Computed values

1. ordered SnS0.5Se1.5 (space group P3m1), neutral Se vacancy (V_Se) (site 2 of 3), 24-atom host supercell: HSE06@PBE computed largest energy gap near the Fermi level 0.588 eV, computed gap between the highest occupied and lowest unoccupied levels 0.588 eV
2. ordered Hf0.5Zr0.5Se1.25Te0.75 (space group Pm), atomically thin sheet, 1-layer slab: PBE+D3(BJ) computed band-gap energy 0.00 eV
3. CeZrO2S2 (space group R3m): DFT-LDA atomic volume 17.5 A^3/atom
4. Ti3CN2 (space group P-3m1): PET-MAD-S 1.6 (machine-learned potential) Voigt–Reuss–Hill shear modulus 165.6 GPa, E_Hill 407.6 GPa, elastic stiffness constant C11 465.8 GPa, elastic stiffness constant C12 139.9 GPa, elastic stiffness constant C13 155.9 GPa, elastic stiffness constant C33 432.5 GPa
5. ordered Ga0.75Al0.25N (space group P-43m), neutral Al vacancy (V_Al), 32-atom host supercell: DFT (PBEsol) avg. 1NN radial relaxation around the defect (+ outward, − inward) 0.227 Å, largest atomic shift in the host crystal 0.227 Å
6. AgPb (space group Pm-3m): EAM (force field) atomic volume 23.1 A^3/atom
7. Ge3TiO8 (space group C2/m), Bi-on-Ge substitution (Bi_Ge) (site 1 of 2), x_Bi = 11.1%: DFT (r2SCAN) maximum local spin moment 0.192 μ_B
8. ordered MoSe0.5Te1.5 (space group P3m1), Sb-on-Te substitution (Sb_Te) (site 6 of 6), 1 out of 18: rVV10 energy of substitution 1.02 eV
9. ordered Sn0.5Ge0.5 (space group P63mc), (10-10) surface plane, 3.7-Å-thick slab passivated with hydrogen: DFT-LDA E_surf with the bulk solid and H2 molecules as reference states 0.311 J m⁻²
10. VRu2IrO8 (space group Pm): DFT-LDA mean bond length at the Ru site for 6-fold coordination 1.944 Å, mean bond length at the V site for 6-fold coordination 1.910 Å
11. RbLaO2 (space group R-3m), N-on-O substitution (N_O), 1 out of 14: DFT (PBE) net magnetic moment of the simulation cell (spin only) 0.999 μ_B
12. Cs2PtCl3F3 (space group Fmm2): DFT-LDA atomic volume 22.8 A^3/atom
13. ordered Zn0.2Cd0.8S0.8Te0.2 (space group I-4m2): PET-OMat-S (machine-learned potential) compression modulus 51 GPa
14. Hf5N5O2 (space group C2/m): DFT (r2SCAN) a 10.35 Å, b 3.051 Å, unit cell dimension c 9.062 Å, density 11.98 g/cm³, mean nearest-neighbour distance 2.160 Å, lattice angle β of the conventional cell 105.5 degrees
15. 2H-CrSe2, neutral Cr vacancy (V_Cr), biaxially strained by +1% in the (0001) plane, cell of 24 atoms: DFT (r2SCAN) (remark: doubtful: the moment doesn't fit the electron count, so bands are partly filled on this k-mesh) net magnetic moment of the simulation cell (spin only) 7.787 μ_B, maximum local spin moment 2.224 μ_B
16. In2Ga3AlN6 (space group P3m1), C substituting for N (site 3 of 6), 1 in 24: DFT (PBEsol) a 3.275 Å, unit cell dimension c 16.22 Å, mean distance between the dopant and its 4 nearest neighbours 2.022 Å, relative change in volume per atom 0.210 %